{"formula": "tetragonal LiOH", "sg": "P4/nmm", "case": "(001)-plane biaxial strain: +2%, cell clamped out of plane", "xc": "rev-vdW-DF2", "mh* (harmonic average over directions) [m₀]": 1.933, "strain-induced change in total energy [meV atom⁻¹]": 1.095, "average in-plane normal stress (+ tensile, − compressive) [GPa]": 1.596}
{"formula": "tetragonal ordered Sn0.1Si0.4Ge0.5", "sg": "I-4", "case": "under uniaxial strain of +2% in the [100] direction", "xc": "GFN1-xTB (tight binding)", "mh* (harmonic average over directions) [m₀]": 0.175, "strain-induced change in total energy [meV atom⁻¹]": 2.365, "σ (uniaxial, tension positive) [GPa]": 1.600}